Within r²SCAN, interstitial H near the HfO<sub>2</sub>/Si(001) interface (0.3 Å into the Si from interface 1, the upper (001) face of Si against HfO2, bonded to 1 O at charge +1, bonded to 2 Hf at charge -1) (remark: one site in one model; a lower state of another sort isn't counted; its depth differs with its charge; the same calculation in HSE06 missed its lab check) is found to have an effective Hubbard correlation energy U of the defect at charge 0 of -3.03 eV.

Within HISS, O-site N in amorphous In-Ga mixed oxide ([In]:[Ga] = 3:1) (O site, originally CN = 3 with r(O–In) = 2.14, 2.19, 2.28 Å) (remark: a learned potential made the glass; not checked against measurements, and a related check on crystals missed; a single hole may be bound too weakly; one site in one model) is found to have a U_eff of -0.34 eV.